{"formula": "Ba₂CuTeO₆", "sg": "I4/mmm, no. 139", "case": "(110) in-plane biaxial strain of +3%", "xc": "DFT (PBEsol)", "unit-cell edge length a [angstrom]": 5.670, "lattice constant c [angstrom]": 8.570, "volumetric mass density [g cm⁻³]": 6.783, "nearest-neighbor distance averaged over all atoms [angstrom]": 2.122, "shortest bond length from O to its first coordination sphere [angstrom]": 1.929, "maximum first-shell bond length around oxygen [angstrom]": 2.152}
{"formula": "MoSeS", "sg": "P-3m1", "xc": "rev-vdW-DF2", "volume per atom [Å3/atom]": 19.1}